DFT results

At the r2SCAN+rVV10 on rev-vdW-DF2 geometries level, an ordered monolayer of the alcohol C8H18O (R-OH → RO* + H*, R = octyl, H* on a surface anion) on adsorbate-free monoclinic HfO2(001) surface (coverage 3.79 molecules nm⁻², 1 per surface cell) (remark: not checked against measurements) shows a reaction energy per molecule relative to the uncoated surface and gas-phase molecules (negative = favorable) of -2.96 eV.
According to BEEF-vdW on rev-vdW-DF2 geometries, an ordered monolayer of the phosphonic acid C18H39O3P (R-PO(OH)2 → RPO3H* + ½ H2, R = octadecyl) on bare Au(111) (4.58 molecules per nm², 1 per cell) (remark: not checked against measurements; without the herringbone reconstruction) has a reaction energy per molecule relative to the uncoated surface and gas-phase molecules (negative = favorable) of -1.07 eV and a work function Φ of the uncoated substrate of 5.33 eV.
At the rev-vdW-DF2 level, an ordered monolayer of the amine C18H39N (R-NH2 → RNH2*, R = octadecyl) on clean TiN(100) surface (coverage 4.48 molecules nm⁻², 2 per surface cell) (remark: not checked against measurements) shows a reaction energy per molecule relative to the uncoated surface and gas-phase molecules (negative = favorable) of -2.30 eV, a ΔE_rxn per unit area (vs uncoated surface + gas, negative if exothermic) of -10.3 eV/nm² and a work function Φ of the uncoated substrate of 3.19 eV.
At the r2SCAN+rVV10 on rev-vdW-DF2 geometries level, an ordered monolayer of the phosphonic acid C12H24F3O3P (R-PO(OH)2 → RPO3H* + H*, R = 12,12,12-trifluorododecyl, H* on a surface anion) on clean Cu2O(111) surface (coverage 2.15 molecules nm⁻², 2 per surface cell) (remark: not checked against measurements; a non-stoichiometric surface may be more stable; a proton has passed between the heads, so the equation gives their average form; includes a rearrangement of the surface) shows a reaction energy per molecule relative to the uncoated surface and gas-phase molecules (negative = favorable) of -3.44 eV.
At the BEEF-vdW on rev-vdW-DF2 geometries level, an ordered monolayer of the phosphonic acid C18H39O3P (R-PO(OH)2 → RPO3* + H2, R = octadecyl) on bare (111)-oriented copper surface (coverage 3.64 molecules nm⁻², 1 per surface cell) (remark: not checked against measurements) shows a reaction energy per molecule relative to the uncoated surface and gas-phase molecules (negative = favorable) of -0.96 eV and a work function Φ of the uncoated substrate of 4.98 eV.
According to r2SCAN+rVV10 on rev-vdW-DF2 geometries, an ordered monolayer of the sulfonic acid C6H6O3S (R-SO3H → RSO3* + H*, R = phenyl, H* on a surface anion) on bare α-Al2O3(0001) (5.11 molecules per nm², 2 per cell) (remark: not checked against measurements; includes a rearrangement of the surface) has a reaction energy per molecule relative to the uncoated surface and gas-phase molecules (negative = favorable) of -2.94 eV.
According to optB88-vdW on rev-vdW-DF2 geometries, an ordered monolayer of the sulfonic acid C4H10O3S (R-SO3H → RSO3* + ½ H2, R = butyl) on bare (110)-oriented molybdenum surface (coverage 4.09 molecules nm⁻², 2 per surface cell) (remark: not checked against measurements) has a reaction energy per molecule relative to the uncoated surface and gas-phase molecules (negative = favorable) of -3.00 eV.
At the rev-vdW-DF2 level, an ordered monolayer of the sulfonic acid C10H5F17O3S (R-SO3H → RSO3* + ½ H2, R = 1H,1H,2H,2H-perfluorodecyl) on bare W(110) (2.36 molecules per nm², 1 per cell) (remark: not checked against measurements) shows a reaction energy per molecule relative to the uncoated surface and gas-phase molecules (negative = favorable) of -3.01 eV, a ΔE_rxn per unit area (vs uncoated surface + gas, negative if exothermic) of -7.1 eV/nm² and a work function Φ of the uncoated substrate of 5.05 eV.
At the optB88-vdW on rev-vdW-DF2 geometries level, an ordered monolayer of the sulfonic acid C18H38O3S (R-SO3H → RSO3* + H*, R = octadecyl, H* on a surface anion) on TiO2 (anatase, (101) surface, no adsorbates) (coverage 3.45 molecules nm⁻², 2 per surface cell) (remark: not checked against measurements) shows a reaction energy per molecule relative to the uncoated surface and gas-phase molecules (negative = favorable) of -3.95 eV.
According to rev-vdW-DF2, an ordered monolayer of the amine C4H11N (R-NH2 → RNH2*, R = butyl) on adsorbate-free monoclinic WO3(001) surface (coverage 3.69 molecules nm⁻², 2 per surface cell) (remark: not checked against measurements) has a reaction energy per molecule relative to the uncoated surface and gas-phase molecules (negative = favorable) of -1.82 eV and a ΔE_rxn per unit area (vs uncoated surface + gas, negative if exothermic) of -6.7 eV/nm².
According to r2SCAN+rVV10 on rev-vdW-DF2 geometries, an ordered monolayer of the phosphonic acid C4H11O3P (R-PO(OH)2 → RPO3H* + ½ H2, R = butyl) on bare (0001)-oriented ruthenium surface (coverage 3.17 molecules nm⁻², 1 per surface cell) (remark: not checked against measurements) has a reaction energy per molecule relative to the uncoated surface and gas-phase molecules (negative = favorable) of -2.61 eV and a work function Φ of the uncoated substrate of 5.17 eV.
At the rev-vdW-DF2 level, an ordered monolayer of the aminosilane C10H17NSi (O-H* + R-SiMe2(NMe2) → O-SiMe2R* + HNMe2, R = phenyl) on (0001) plane of low quartz (α-SiO2) with a silanol number of 9.7 OH/nm² (all geminal) (coverage 1.95 molecules nm⁻², 2 per surface cell) (remark: not checked against measurements) shows a reaction energy per molecule relative to the uncoated surface and gas-phase molecules (negative = favorable) of -0.83 eV and a ΔE_rxn per unit area (vs uncoated surface + gas, negative if exothermic) of -1.6 eV/nm².
At the optB88-vdW on rev-vdW-DF2 geometries level, an ordered monolayer of the amine C8H19N (R-NH2 → RNH2*, R = octyl) on bare (0001)-oriented cobalt surface (coverage 4.76 molecules nm⁻², 1 per surface cell) (remark: not checked against measurements) shows a reaction energy per molecule relative to the uncoated surface and gas-phase molecules (negative = favorable) of -1.64 eV.
According to optB88-vdW on rev-vdW-DF2 geometries, an ordered monolayer of the phosphonic acid C4H11O3P (R-PO(OH)2 → RPO3H* + ½ H2, R = butyl) on bare (111)-oriented silver surface (coverage 4.63 molecules nm⁻², 1 per surface cell) (remark: not checked against measurements) has a reaction energy per molecule relative to the uncoated surface and gas-phase molecules (negative = favorable) of -1.58 eV.
At the BEEF-vdW on rev-vdW-DF2 geometries level, an ordered monolayer of the thiol C4H10S (R-SH → RS* + H*, R = butyl, H* on a surface anion) on bare rutile SnO2(110) (coverage 4.66 molecules nm⁻², 2 per surface cell) (remark: not checked against measurements; sensitive to the slab's thickness; the slab's gap closes, so charge may pass between its sides) shows a reaction energy per molecule relative to the uncoated surface and gas-phase molecules (negative = favorable) of -1.11 eV.
According to r2SCAN+rVV10 on rev-vdW-DF2 geometries, an ordered monolayer of the sulfonic acid C12H26O3S (R-SO3H → RSO3* + H*, R = dodecyl, H* on a surface anion) on adsorbate-free monoclinic ZrO2(-111) surface (coverage 4.51 molecules nm⁻², 2 per surface cell) (remark: not checked against measurements) has a reaction energy per molecule relative to the uncoated surface and gas-phase molecules (negative = favorable) of -3.42 eV.